r2SCAN predicts that Co2 Mo1 Pt1(100) surface in I-4m2, tetragonal (7.3 Å film) has a magnetic moment per atom of 0.81 Bohr magnetons per atom.

PET-MAD-S 1.6 (machine-learned potential) predicts that Al1 Li1 Se2 in I-42d, tetragonal has a mean atomic volume of 23.2 Å^3/atom.

r2SCAN gives Bi4 Cs1 Ni2 Rb3 in Amm2, orthorhombic a mean atomic volume of 36.9 Å^3/atom.

PBEsol predicts that Mg5ZnSc3As6 in R3 (remark: doubtful: the cell and its end members may not have kept one structure) has a mixing enthalpy with respect to P-3m1 Mg2ScAs2 and P-3m1 Zn2ScAs2 of 0.211 meV atom⁻¹.

r2SCAN gives the (110) surface of Au5AgZn4 in P4/mmm (6.4 Å film) a work function φ of 4.72 eV.

HSE06 predicts that the (110) surface of Y3Co2Ni in P4/mmm (9.4 Å film) (remark: doubtful) has a work function φ of 3.48 eV.

PBEsol predicts that O substituting for As (next to 1 Ga and 3 In) in In2GaAlAs4 in Pm (1 in 16) has an energy of substitution of -1.39 eV.

r2SCAN gives a (110) film of Ir1 Mg1 Sc2 (about 9 Å thick (on the ordered crystal's own axes), with Ru for the outermost Ir) (remark: doubtful) an electronic density of states near the Fermi level (within about 0.2 eV) of 0.815 states/eV per atom.

r2SCAN predicts that Ag2 Co2 Cu1 in R3m, rhombohedral has a heat of formation of 0.34 eV/atom.

r2SCAN predicts that the (11-20) surface of KIrSe2 in R-3m (11.6 Å film) has an IP of 3.65 eV.

HSE06 gives Ba2 Mg1 O3(001) surface in C2/c, monoclinic (18.7 Å film) a γ_surf of 0.71 J m-2.

MEAM (force field) gives the (010) surface of PtNi3 in C2/m (3.9 Å film) a γ_surf of 1.86 J m-2.